First-principles data

Q: What does GGA-PBEsol give for a (010)-oriented ordered Mg0.5Cd0.5Te surface (C2/m) (10.5 Å thick film)?
A: The workfunction is 4.76 eV.

Task: estimate the r²SCAN result for a (001)-oriented Fe6Pt5Ni surface (Immm) (16.9 Å thick film).
Answer: workfunction 4.87 eV

Task: estimate the HSE result for a (010)-oriented SrPt2InSb surface (P21/m) (9.0 Å thick film) (remark: doubtful: the cells may differ in a second way, such as a distortion that only some of them made, so their differences needn't come from the stated change).
Answer: workfunction 3.83 eV

Q: What does r²SCAN give for a (10-10)-oriented TiMoC2 surface (R-3m) (5.3 Å thick film)?
A: The workfunction is 4.16 eV.

Q: What does LDA give for a slab model of the (100) surface of Ti7Nb3 (about 13 Å thick, orientation given in the ordered crystal's axes, with tantalum in place of the outermost titanium)?
A: The workfunction is 3.79 eV.

Task: estimate the GGA-PBEsol result for the (100) surface of WAlO4 (Cmmm) (15.9 Å film).
Answer: workfunction 7.01 eV

Q: What does HSE12+SOC give for a (100)-oriented ScAlGe surface (C2/m) (12.3 Å thick film)?
A: The workfunction is 3.50 eV.

Q: What does r²SCAN give for a (010)-oriented Ag2In surface (Pnma) (8.4 Å thick film)?
A: The workfunction is 4.19 eV.

Task: estimate the GGA-PBEsol result for a (010)-oriented ScNiGe surface (Pnma) (8.1 Å thick film).
Answer: workfunction 4.02 eV

Q: What does HSE give for a (010)-oriented Sr2Au3Ag surface (Cm) (7.1 Å thick film)?
A: The workfunction is 3.41 eV.

Q: What does r²SCAN give for the (110) surface of Ta4Nb2C5 (C2/m) (4.5 Å film)?
A: The workfunction is 3.60 eV.

Q: What does HSE give for a (11-20)-oriented Au2Cu2Sn3Bi surface (P3m1) (10.7 Å thick film)?
A: The workfunction is 4.33 eV.

Task: estimate the SCAN+rVV10 result for a (001)-oriented Hf2Ta2C3 surface (C2/m) (10.6 Å thick film).
Answer: workfunction 4.00 eV

Q: What does LDA give for a (100)-oriented ScNiCu surface (Cmcm) (3.9 Å thick film)?
A: The workfunction is 3.80 eV.

Task: estimate the HSE12s result for a (110)-oriented Y3ZnGa2 surface (P4/mmm) (5.0 Å thick film).
Answer: workfunction 3.24 eV

Q: What does GGA-PBEsol give for a (001)-oriented Y4ScAs5 surface (I4/m) (8.5 Å thick film)?
A: The workfunction is 3.89 eV.

Task: estimate the r²SCAN result for the (100) surface of Pt7Sn3 (C2/m) (15.2 Å film).
Answer: workfunction 4.49 eV

Task: estimate the r2SCAN+SOC result for a (110)-oriented AgSn4Se5 surface (I4/m) (19.6 Å thick film).
Answer: workfunction 4.67 eV

Task: estimate the r²SCAN result for a (10-11)-oriented RhPt4 surface (R-3m) (9.5 Å thick film).
Answer: workfunction 5.50 eV

Task: estimate the r2SCAN+SOC result for a (0001)-oriented Ti3W4 surface (R-3m) (19.0 Å thick film).
Answer: workfunction 4.51 eV

Task: estimate the r²SCAN result for a (100)-oriented Zr2Si surface (I4/mmm) (5.8 Å thick film).
Answer: workfunction 3.48 eV

Task: estimate the r²SCAN result for a slab model of the (010) surface of TiNi5 (thickness ~10 Å, Cu replacing the outermost Ni atoms).
Answer: workfunction 4.54 eV

Task: estimate the HSE12s+SOC result for a (100)-oriented MgNiIn surface (Pnma) (12.8 Å thick film).
Answer: workfunction 3.98 eV

Task: estimate the r²SCAN result for the (101) surface of Zr2Ir (I4/mcm) (10.6 Å film).
Answer: workfunction 3.75 eV